When the aqueous [In(C₂H₄NO₂)(H₂O)₄]²⁺ ion (octahedral, singlet, ligand bound by 1 O on N and 1 carbonyl O, protonated at amide N; ligand, in any protonation state: acetohydroxamate) is calculated with ωB97M-V/SMD//B3LYP-D4 with no outer waters, the Wiberg bond order from In to the ligand's O on N is 0.46, the Wiberg bond order from In to the ligand's carbonyl O is 0.37, the min. In–O(aqua) Wiberg bond order (WBO) is 0.29 and the largest In–O(water) Wiberg bond index is 0.32.